Calculated properties

ordered In0.6Ga0.4P0.4As0.6 [No. 160], neutral V_Ga center (next to 1 As and 3 P), 30-atom cell, from the pure elements; PBEsol+D3(BJ) (remark: doubtful: it includes the strain energy of another functional's geometry); energy of formation: 3.08 eV
Pb3Cd2S3Te2 [No. 8], neutral Pb_Cd center (next to 6 Te), 30-atom cell, from the pure elements; MACE-MPA-0 (machine-learned potential); energy of formation: 0.06 eV
Ti4C3N [R-3m], neutral C vacancy (site 1 of 2), 32-atom cell, from the pure elements; PBEsol; energy of formation: 1.06 eV
β-BeO, neutral V_O center, 32-atom cell, O-rich; r2SCAN; energy of formation: 7.93 eV
alpha-Ge3N4, neutral O_i center, 28-atom cell, N-rich; r2SCAN; energy of formation: 1.16 eV
InAl2N3 [Cm], neutral N vacancy (site 3 of 6), 36-atom cell, from the pure elements; PET-OMat-S+D3(BJ) (machine-learned potential); energy of formation: 3.67 eV
SnZnSSe [No. 160], neutral Se_S center, 28-atom cell, from the pure elements; optB88-vdW (remark: doubtful: it includes the strain energy of another functional's geometry); energy of formation: 0.48 eV
SbAs [No. 160], neutral V_As center, 32-atom cell, As-rich; LDA; energy of formation: 1.47 eV
CdZn2O3 [No. 186], neutral V_Zn center (site 1 of 2), 48-atom cell, from the pure elements; MACE-MPA-0 (machine-learned potential); energy of formation: 4.50 eV
CuInSe2 [P-4m2], neutral Cu vacancy, 32-atom cell, from the pure elements; PBEsol; energy of formation: 0.45 eV
ordered Ge0.5Si2.5N4 [No. 82], neutral Ge_Si center (site 1 of 2), 56-atom cell, from the pure elements; PET-OMAD-S (machine-learned potential); energy of formation: 2.45 eV
ZnTe [F-43m], neutral Zn vacancy, 32-atom cell, Te-rich; PBEsol; energy of formation: 1.13 eV
Ti2WMoAl12 [I4/mmm], neutral Mo-on-Ti antisite, 32-atom cell, from the pure elements; PBEsol; energy of formation: 0.45 eV
In2PAs [P-4m2], neutral As vacancy, 32-atom cell, from the pure elements; LDA; energy of formation: 2.47 eV
NiCu2Al3 [No. 10], neutral V_Al center (site 4 of 4), 24-atom cell, from the pure elements; PBE; energy of formation: 1.19 eV
Ge5C [No. 189], neutral V_C center, 36-atom cell, C-rich; MACE-MPA-0 (machine-learned potential); energy of formation: 0.04 eV